With Boltzmann equation in the hybrid HSE06, we obtain for orthorhombic CaO₃ (space group Aea2) (temperature: 300) a direction-averaged lattice thermal conductivity κ_lat at room temperature from the HSE06 phonon BTE of 3.14 W/(m K), a lattice thermal conductivity along the least conductive direction at room temperature (BTE, HSE06) of 3.07 W/(m K), a ratio of maximum to minimum directional lattice thermal conductivity at room temperature from the Boltzmann transport equation with HSE06 of 1.07, a mean frequency-normalised phonon linewidth at room temperature from HSE06 Boltzmann transport of 6.43 % and a relative weight of the Wigner coherence term in κ_lat at room temperature (BTE with the HSE06 hybrid functional) of 12.71 %.
With Boltzmann equation in the hybrid HSE06, we obtain for Au2O3 (space group Fdd2) (temperature: 300) a direction-averaged lattice thermal conductivity κ_lat at room temperature from the HSE06 phonon BTE of 44.15 W/(m K), a lattice thermal conductivity along the least conductive direction at room temperature (BTE, HSE06) of 23.24 W/(m K), a ratio of maximum to minimum directional lattice thermal conductivity at room temperature from the Boltzmann transport equation with HSE06 of 2.65, a mean frequency-normalised phonon linewidth at room temperature from HSE06 Boltzmann transport of 0.50 % and a relative weight of the Wigner coherence term in κ_lat at room temperature (BTE with the HSE06 hybrid functional) of 1.42 %.
With Boltzmann equation in the hybrid HSE06, we obtain for monoclinic Ga₂Al₄O₉ (space group C2/m) (temperature: 300) a direction-averaged lattice thermal conductivity κ_lat at room temperature from the HSE06 phonon BTE of 19.61 W/(m K), a smallest principal value of the lattice thermal conductivity tensor at room temperature (HSE06) of 17.07 W/(m K), a ratio of maximum to minimum directional lattice thermal conductivity at room temperature from the Boltzmann transport equation with HSE06 of 1.25, a mean frequency-normalised phonon linewidth at room temperature from HSE06 Boltzmann transport of 0.89 % and a relative weight of the Wigner coherence term in κ_lat at room temperature (BTE with the HSE06 hybrid functional) of 3.71 %.
Calculations on rhombohedral HgZnSeS (space group R3m) (temperature: 300) with Boltzmann equation in the hybrid HSE06 yield a direction-averaged lattice thermal conductivity κ_lat at room temperature from the HSE06 phonon BTE of 3.39 W/(m K), a lattice thermal conductivity along the least conductive direction at room temperature (BTE, HSE06) of 2.84 W/(m K), a ratio of maximum to minimum directional lattice thermal conductivity at room temperature from the Boltzmann transport equation with HSE06 of 1.29, a mean frequency-normalised phonon linewidth at room temperature from HSE06 Boltzmann transport of 3.40 % and a relative weight of the Wigner coherence term in κ_lat at room temperature (BTE with the HSE06 hybrid functional) of 2.00 %.
With Boltzmann equation in the hybrid HSE06, we obtain for Ba3ZnO4 (space group R-3c) (temperature: 300) a direction-averaged lattice thermal conductivity κ_lat at room temperature from the HSE06 phonon BTE of 1.57 W/(m K), a lattice thermal conductivity along the least conductive direction at room temperature (BTE, HSE06) of 1.55 W/(m K), a ratio of maximum to minimum directional lattice thermal conductivity at room temperature from the Boltzmann transport equation with HSE06 of 1.03, a mean frequency-normalised phonon linewidth at room temperature from HSE06 Boltzmann transport of 5.90 % and a relative weight of the Wigner coherence term in κ_lat at room temperature (BTE with the HSE06 hybrid functional) of 29.00 %.
Calculations on tetragonal CuIn₂AsS₂ (space group I4̄m2) (temperature: 300) with Boltzmann equation in the hybrid HSE06 yield a direction-averaged lattice thermal conductivity κ_lat at room temperature from the HSE06 phonon BTE of 6.51 W/(m K), a lattice thermal conductivity along the least conductive direction at room temperature (BTE, HSE06) of 5.64 W/(m K), a ratio of maximum to minimum directional lattice thermal conductivity at room temperature from the Boltzmann transport equation with HSE06 of 1.23 and a mean frequency-normalised phonon linewidth at room temperature from HSE06 Boltzmann transport of 2.88 %.
With Boltzmann equation in the hybrid HSE06, we obtain for monoclinic BeAl₂SiN₄ (space group Pc) (temperature: 300, grain: 20) a direction-averaged lattice thermal conductivity κ_lat at room temperature from the HSE06 phonon BTE of 119.76 W/(m K), a lattice thermal conductivity along the least conductive direction at room temperature (BTE, HSE06) of 106.15 W/(m K), a ratio of maximum to minimum directional lattice thermal conductivity at room temperature from the Boltzmann transport equation with HSE06 of 1.21, a mean frequency-normalised phonon linewidth at room temperature from HSE06 Boltzmann transport of 0.21 %, a relative weight of the Wigner coherence term in κ_lat at room temperature (BTE with the HSE06 hybrid functional) of 0.16 % and an average lattice thermal conductivity at room temperature for a grain size of 20 nm (HSE06) of 16.6 W/(m K).
With Boltzmann equation in the hybrid HSE06, we obtain for rhombohedral CdGaSbTe (space group R3m) (temperature: 300) a direction-averaged lattice thermal conductivity κ_lat at room temperature from the HSE06 phonon BTE of 8.01 W/(m K), a lattice thermal conductivity along the least conductive direction at room temperature (BTE, HSE06) of 6.73 W/(m K), a ratio of maximum to minimum directional lattice thermal conductivity at room temperature from the Boltzmann transport equation with HSE06 of 1.28 and a mean frequency-normalised phonon linewidth at room temperature from HSE06 Boltzmann transport of 0.97 %.